Calculated properties

At the DFT-HSE06 level, the Oᵢ defect in monoclinic Ga₂O₃ (spin magnetic moments of 0 and 1 μB in charge states 0 and -1, respectively, metastable in charge state 0) (remark: one charge is never the lowest (negative U); one vibration describes it poorly; from an extrapolated curve; such values missed their lab check) shows a Huang–Rhys factor in charge state -1, starting from the geometry of charge state 0 of 130.
According to DFT-r2SCAN, the N_O defect in ferroelectric orthorhombic HfO₂ (O site, CN = 3 (Hf), d_avg = 2.10 Å, M = 0 μB (q = +3), 1 μB (q = +2)) (remark: it has rearranged away from the named sites; one vibration describes it poorly; from an extrapolated curve; such values missed their lab check) has a Huang–Rhys factor in charge state +3, starting from the geometry of charge state +2 of 26.
At the DFT-r2SCAN level, the Hᵢ–O_C pair in 4H-SiC (at the h site of C, total magnetic moment 0 μ_B for q = +3 and 1 μ_B for q = +2) (remark: one charge is never the lowest (negative U); the pair isn't bound at some charges; one vibration describes it poorly; such values missed their lab check) shows a Huang–Rhys factor in charge state +3, starting from the geometry of charge state +2 of 17, an effective harmonic phonon energy of the q = +3 potential energy curve in the +3/+2 configuration coordinate diagram of 52 meV, a Huang–Rhys factor in charge state +2, starting from the geometry of charge state +3 of 13 and an effective harmonic phonon energy of the q = +2 potential energy curve in the +3/+2 configuration coordinate diagram of 48 meV.
According to DD-r²SCAN, the V_Te defect in ZnTe (spin magnetic moments of 0 and 1 μB in charge states +2 and +1, respectively) (remark: one charge is never the lowest (negative U); one vibration describes it poorly; such values missed their lab check) has a Huang–Rhys factor in charge state +2, starting from the geometry of charge state +1 of 99, an effective harmonic phonon energy of the q = +2 potential energy curve in the +2/+1 configuration coordinate diagram of 10 meV, a Huang–Rhys factor in charge state +1, starting from the geometry of charge state +2 of 59, an effective harmonic phonon energy of the q = +1 potential energy curve in the +2/+1 configuration coordinate diagram of 10 meV, an emission FWHM at 0 K for electron capture in charge state +2 of 0.10 eV and a FWHM at 0 K of the luminescence from hole capture by a centre of charge +1 of 0.24 eV.
According to DFT-HSE06, Sb on Hf's site in HfSiO4 in I41/amd (net spin 1 μB at charge -2 and 0 μB at charge -3) (remark: one charge is never the lowest (negative U); a lower electronic state was found; one vibration describes it poorly; such values missed their lab check) has a Huang–Rhys factor in charge state -2, starting from the geometry of charge state -3 of 79, an effective harmonic phonon energy of the q = -2 potential energy curve in the -2/-3 configuration coordinate diagram of 31 meV, a Huang–Rhys factor in charge state -3, starting from the geometry of charge state -2 of 29, an effective harmonic phonon energy of the q = -3 potential energy curve in the -2/-3 configuration coordinate diagram of 51 meV and a FWHM at 0 K of the luminescence from hole capture by a centre of charge -3 of 0.47 eV.
According to DFT-HSE06, the V_O–Mg_Si pair in quartz (SiO₂) in P3₂21 (spin magnetic moments of 0 and 1 μB in charge states 0 and -1, respectively, metastable in charge state 0) (remark: it has rearranged away from the named sites; one vibration describes it poorly; such values missed their lab check) has a Huang–Rhys factor in charge state 0, starting from the geometry of charge state -1 of 83, an effective harmonic phonon energy of the q = 0 potential energy curve in the 0/-1 configuration coordinate diagram of 25 meV, a Huang–Rhys factor in charge state -1, starting from the geometry of charge state 0 of 78, an effective harmonic phonon energy of the q = -1 potential energy curve in the 0/-1 configuration coordinate diagram of 34 meV and a FWHM at 0 K of the luminescence from hole capture by a centre of charge -1 of 0.64 eV.
According to DFT-r2SCAN, the Hᵢ–Zn_Al pair in alpha-Al₂O₃ (spin magnetic moments of 0 and 1 μB in charge states 0 and -1, respectively, metastable in charge state 0) (remark: one charge is never the lowest (negative U); one vibration describes it poorly; from an extrapolated curve; such values missed their lab check) has a Huang–Rhys factor in charge state -1, starting from the geometry of charge state 0 of 62.
At the DFT-r2SCAN level, interstitial H in alpha-quartz GeO2 in P3121 (net spin 1 μB at charge 0 and 0 μB at charge -1) (remark: one charge is never the lowest (negative U); one vibration describes it poorly; such values missed their lab check) shows a Huang–Rhys factor in charge state 0, starting from the geometry of charge state -1 of 130, an effective harmonic phonon energy of the q = 0 potential energy curve in the 0/-1 configuration coordinate diagram of 17 meV, an effective harmonic phonon energy of the q = -1 potential energy curve in the 0/-1 configuration coordinate diagram of 25 meV and a FWHM at 0 K of the luminescence from hole capture by a centre of charge -1 of 0.48 eV.